Computed values

Calculations on VTe [Cmcm, no. 63] with PBEsol yield a largest single-site spin moment (m$_{max}$) of 1.887 Bohr magnetons. With r2SCAN, we obtain for Ni$_7$W [P$\bar{6}$m2, no. 187] (-3% uniaxial strain along [1-100]) a density of states N(E) averaged over approximately E$_F$ ± 0.2 eV of 0.918 states/eV per atom, a strain energy of 8.924 meV per atom and a σ$_{uniaxial}$ (tensile > 0) of -8.493 GPa.